| Crystal | Symmetry | Case | experiment | Functional | Remark | Result |
|---|---|---|---|---|---|---|
| AuCoZrLa | Amm2 | - | - | DFT (r2SCAN) | - | density of states within about 0.2 eV of the Fermi energy 0.807 states/eV per atom; avg. Fermi velocity v_F 3.587 10⁵ m/s |
| Zn3CdS4 | Cm | at 12 GPa | - | GLLB-SC | - | directionally averaged hole effective mass (harmonic mean) 0.533 m0 |
| HgCdCl4 | C2/m | - | - | BLYP+D3 | - | conduction-band effective mass 0.40 m0 |
| wurtzite ZnO | - | +3% shear strain between [11-20] and [0001] | unstrained ZnO (wurtzite, P63mc): static permittivity = 8.5 (298 K) | DFT (LDA) | doubtful | ε(0) 9.7 |
| CsAsBr4 | Cmmm | - | - | DFT-PBEsol | - | theoretical minimum direct band gap 1.659 eV |
| NbTaSrLi2O7 | I4mm | - | - | DFT-PBEsol | - | theoretical minimum direct band gap 2.003 eV |
| zinc-blende NbN | F-43m | - | NbN (fcc, Fm-3m): density = 8.47 g/cm³ | DFT (LDA) | - | theoretical density 6.854 g/cm^3; average nearest-neighbor distance 2.034 angstrom; unit-cell parameter a 4.697 angstrom; shortest Nb nearest-neighbor distance 2.034 angstrom |
| NbTaAg2O6 | R3 | +1.2% biaxial strain in the (0001) plane | - | TPSS | - | directionally averaged hole effective mass (harmonic mean) 2.014 m0 |
| MoW3S8 | Imm2 | -1% biaxial strain in the (010) plane | - | PET-OMat-S+D3(BJ) (machine-learned potential) | - | strain energy per atom 2.962 meV/atom; mean biaxial stress (tension positive) -2.752 GPa |
| WNb2CN2 | Ima2 | - | - | DFT (r2SCAN) | - | density of states within about 0.4 eV of the Fermi energy 0.108 states/eV per atom |
| Cd2TeSe | Cm | +1.5% uniaxial strain along [010] | - | r²SCAN+D3(BJ) | - | conduction-band effective mass 0.09 m0 |
| β-PtI2 | - | +3% shear strain between [100] and [010] | - | rev-vdW-DF2 | - | average nearest-neighbor distance 2.625 angstrom; shortest I–neighbor distance in the first coordination shell 2.616 angstrom; longest I–X distance (X = first-shell neighbor) 2.664 angstrom |
| Tl2ClI | Amm2 | - | - | HSE06@PBE | - | theoretical minimum direct band gap 2.085 eV |
| double perovskite ReSr2LiO6 | Fm-3m | +2% uniaxial strain along [111] | - | PET-MAD-S 1.6 (machine-learned potential) | - | strain energy per atom 2.642 meV/atom; uniaxial stress σ (positive in tension) 3.523 GPa |
| PbHgS2 | R3m | - | - | DFT (LDA) | - | unit-cell parameter a 4.159 angstrom; c-axis length 23.09 angstrom; theoretical density 6.797 g/cm^3; average nearest-neighbor distance 2.590 angstrom |
| Pb2SiN4 | Pm | - | - | DFT (LDA) | - | avg. NN distance at the Pb site (4 neighbors) 2.171 angstrom |
| Co4Mn3WP4 | Pm | +0.75% biaxial strain in the (100) plane | - | DFT-PBE | - | unit-cell parameter a 5.847 angstrom; b-axis lattice constant 3.531 angstrom; c-axis length 6.778 angstrom; theoretical density 8.403 g/cm^3; average nearest-neighbor distance 2.283 angstrom; shortest Co–neighbor distance in the first coordination shell 2.186 angstrom |
| Sc4YN5 | R-3m | - | - | DFT-PBEsol | - | ΔE_f -2.02 eV/atom |
| CuNi | Pm-3m | - | - | DFT-PBEsol | - | magnetization M 0.09 μB per atom |
| BiSbSeTe2 | - | two-dimensional crystal, +3% uniaxial strain along a shortest lattice vector, other dimensions held | - | DFT-PBEsol | doubtful | directionally averaged hole effective mass (harmonic mean) 0.624 m0 |
| Te | P3_221 | at 4 GPa | - | AM05 | doubtful | ΔH relative to Pm-3m -15.14 meV/atom |
| WO3 | P4/nmm | - | - | DFT-PBE | doubtful: it includes the strain energy of another functional's geometry | ΔE (vs. P4/ncc phase) -0.560 meV/atom |
| AlIn2Cu3O6 | P-3m1 | - | - | DFT-PBEsol | doubtful | directionally averaged hole effective mass (harmonic mean) 2.295 m0 |
| Sn2Mn3V3 | Pm | -2% uniaxial strain along [010] | - | MACE-MPA-0 (machine-learned potential) | - | atomic volume 14.7 Å³/atom |
| NbTiO4 | I4_1md | - | - | DFT-PBE | - | atomic volume 11.4 Å³/atom |
| trigonal Cr2NaK3O8 | - | - | - | PET-OMAD-S (machine-learned potential) | - | lowest ω_opt(Γ) (< 0 if imaginary) 14.16 1/cm |
| WSe2 | - | sheet, +0.5% biaxial strain in its plane | - | HSE03 | - | theoretical minimum direct band gap 1.767 eV |
| TiAgAl2 | Fm-3m | - | - | DFT-PBE | - | B_0 95 GPa |
| Sn2Si3Ge5 | Imm2 | -1.5% uniaxial strain along [010] | - | GFN1-xTB (tight binding) | - | strain energy per atom 1.639 meV/atom; uniaxial stress σ (positive in tension) -1.424 GPa |
| Zn6S5Te | P3m1 | - | - | DFT-PBEsol | - | unit-cell parameter a 3.871 angstrom; c-axis length 19.02 angstrom; theoretical density 4.575 g/cm^3; average nearest-neighbor distance 2.339 angstrom |
| low quartz (SiO2) | - | +0.5% biaxial strain in the (0001) plane | - | LAK | - | strain energy per atom -0.049 meV/atom; mean biaxial stress (tension positive) 0.499 GPa |
| In4N3Sb | Pmm2 | on the lattice of In4N3As | - | DFT-PBEsol | doubtful | density of states within about 0.2 eV of the Fermi energy 0.167 states/eV per atom |